HfMnAuRh in F-43m, on the lattice of HfMnIrRh | WC | net magnetic moment μ 1.06 μ_B/atom
CrRhPtPd in P4mm, +3% biaxial strain in the (100) plane | r2SCAN | net magnetic moment μ 0.00 μ_B/atom
IrNi$_3$Pt$_4$ in I4/mmm | MS0 | net magnetic moment μ 0.52 μ_B/atom
Fe6SnSi in P4/mmm, +1.2% uniaxial strain along [110] | PBEsol | net magnetic moment μ 1.39 μ_B/atom
Fe$_2$HfPd$_9$ in P4/mmm, -1% biaxial strain in the (110) plane | r2SCAN | net magnetic moment μ 0.75 μ_B/atom
Co3Au3Sn2 in P-4m2 | PBEsol (remark: doubtful) | net magnetic moment μ 0.03 μ_B/atom
CoGa$_2$O$_6$ in Pnnm | PBEsol | net magnetic moment μ 0.33 μ_B/atom
GdNiSb$_2$ in P4/nmm | EV93 | net magnetic moment μ 1.76 μ_B/atom
AlH$_6$Pr in R$\bar{3}$m | HSE06 | net magnetic moment μ 0.25 μ_B/atom
CoCuTi$_4$ in P4/mmm, on the lattice of Ti4CoAg | PBEsol | net magnetic moment μ 0.05 μ_B/atom
GdNbO4 in C2/c, +2% biaxial strain in the (001) plane | PBEsol+U+SOC | net magnetic moment μ 1.16 μ_B/atom
CaCe2O4 in Fd-3m | PBEsol | net magnetic moment μ 0.29 μ_B/atom
CoNi$_7$ in Fm$\bar{3}$m | AM05 | net magnetic moment μ 0.75 μ_B/atom
UPtSn in P-62m, +1.5% uniaxial strain along [1-100] | AM05+SOC | net magnetic moment μ 0.71 μ_B/atom
LiSe$_2$V in P$\bar{3}$m1, at 4 GPa | PBEsol | net magnetic moment μ 0.49 μ_B/atom
Ni$_7$Pt in P$\bar{6}$m2, +2.4% biaxial strain in the (0001) plane | r2SCAN+rVV10 | net magnetic moment μ 0.73 μ_B/atom
Ni2Pd4Co3In3 in P3m1 | r2SCAN | net magnetic moment μ 0.53 μ_B/atom
F$_6$HoLiRb$_2$ in Fm$\bar{3}$m | PBEsol | net magnetic moment μ 0.40 μ_B/atom
Cu3As2O8 in P-1, -1.5% uniaxial strain along [100] | HSE06 (remark: not the ground state) | net magnetic moment μ 0.23 μ_B/atom
AlCrGaInO$_6$ in R3, spins parallel | SOGGA | net magnetic moment μ 0.30 μ_B/atom
Co$_2$MnPt$_8$ in C2/m, on the lattice of MnCo2Ni8 | r2SCAN | net magnetic moment μ 0.69 μ_B/atom
SeV in P6$_3$/mmc, +2% biaxial strain in the (0001) plane, other dimensions held | PBEsol (remark: not the ground state) | net magnetic moment μ 1.08 μ_B/atom
Au$_3$Ni$_5$ in Cmmm | LDA | net magnetic moment μ 0.24 μ_B/atom
CoIr$_3$ in I4/mmm | r2SCAN | net magnetic moment μ 0.66 μ_B/atom